CuAgMg4 (I422), (100) face, slab thickness = 6.5 Å | HSE06 | E_vac − E_F 3.31 eV
Ca5Ag (P4/mmm), (101) surface, 11.0 Å film | PBEsol | E_vac − E_F 2.77 eV
Al4CoTi, (010)-oriented film, ~10 Å thick, indexed on the ordered crystal's axes, outermost Al replaced by Pt | r2SCAN-L | E_vac − E_F 4.49 eV
In2Ti4Hf2C (I4/mmm), (101) face, slab thickness = 4.9 Å | HSE06 | E_vac − E_F 3.82 eV
Zn2Fe (I4_1/amd), (001) face, slab thickness = 5.4 Å | HSE06 (remark: doubtful) | E_vac − E_F 4.27 eV
Al3CuNi2Y3, (10-10)-oriented film, ~12 Å thick, indexed on the ordered crystal's axes, outermost Y replaced by Sc | HSE12 | E_vac − E_F 3.26 eV
PtNbS2Te2, nanosheet | r2SCAN (remark: doubtful) | E_vac − E_F 4.59 eV
Zr2ZnIn (P4/mmm), (110) surface, 8.6 Å film | PBEsol | E_vac − E_F 3.85 eV
RhHf5Sb2 (I4/mcm), (101) face, slab thickness = 12.2 Å | PBEsol | E_vac − E_F 3.83 eV
Hg2Rb4O (C2/m), (010) face, slab thickness = 4.2 Å | r2SCAN | E_vac − E_F 1.96 eV
CoNbB2 (Pnma), (010) face, slab thickness = 6.3 Å | r2SCAN | E_vac − E_F 4.49 eV
In2ZnMg6 (P-62m), (10-10) face, slab thickness = 14.0 Å | r2SCAN+rVV10 | E_vac − E_F 4.01 eV
AlZn2Y2, (100)-oriented film, ~10 Å thick, indexed on the ordered crystal's axes, outermost Y replaced by La | r2SCAN | E_vac − E_F 2.56 eV
PdMo2V3 (P4/mmm), (110) face, slab thickness = 8.7 Å | PBEsol | E_vac − E_F 4.73 eV
HfNi2Si (Pmma), (001) face, slab thickness = 18.1 Å | vdW-DF-cx | E_vac − E_F 3.58 eV
V4Fe4Ir5 (I4/m), (100) surface, 9.4 Å film | PBEsol (remark: doubtful) | E_vac − E_F 4.49 eV
Hf4Ru3Ir (I4/mmm), (100) surface, 4.6 Å film | PBEsol | E_vac − E_F 4.14 eV
Ga5RhZr3 (P-62m), (10-10) face, slab thickness = 5.7 Å | r2SCAN | E_vac − E_F 3.82 eV
IrSF, lead dopant on an iridium site (Pb(Ir)) in a sheet, 1-in-12 replacement | LDA (remark: doubtful) | E_vac − E_F 5.47 eV
ZnAuPdMg (F-43m), (110) face, slab thickness = 6.6 Å | r2SCAN+SOC | E_vac − E_F 4.37 eV
CoRh, (110)-oriented film, film thickness ~9 Å, {100}-oriented with respect to the parent cubic axes, Nb in place of the outermost Co | HISS (remark: doubtful) | E_vac − E_F 4.93 eV
AgBrCl (Cm), nanosheet, layer count 1 | LDA (remark: doubtful) | E_vac − E_F 6.38 eV
Sc3Mn2PdGe3 (Amm2), (010) surface, 5.6 Å film | r2SCAN (remark: not the ground state; doubtful) | E_vac − E_F 3.49 eV
Co3Hf2Ge (P6_3/mmc), (10-10) face, slab thickness = 4.3 Å | r2SCAN | E_vac − E_F 4.00 eV
SrIrSi (P4/nmm), (100) surface, 12.2 Å film | LDA | E_vac − E_F 3.40 eV
Sc6Au5Ga (Cmmm), (010) surface, 7.1 Å film | HISS | E_vac − E_F 3.78 eV
TiCo2Al (Imm2), (100) surface, 9.2 Å film | HISS (remark: doubtful: a missing or small moment may come from starting with too little spin, or none) | E_vac − E_F 4.02 eV
ZnCr4V5 (P4/mmm), (101) face, slab thickness = 8.6 Å | LDA | E_vac − E_F 3.86 eV
vanadium tetraphosphide (C2/c), (001) face, slab thickness = 5.4 Å | HSE06 (remark: doubtful) | E_vac − E_F 5.26 eV
Zn3Au4Ni (P4/mmm), (110) face, slab thickness = 11.1 Å | r2SCAN | E_vac − E_F 4.86 eV
PtRuP (F-43m), (110) face, slab thickness = 7.8 Å | HSE06 | E_vac − E_F 4.83 eV
Pt2Nb3Ti4, (10-10)-oriented film, ~8 Å thick, indexed on the ordered crystal's axes, outermost Pt replaced by Pd | rev-vdW-DF2 | E_vac − E_F 3.93 eV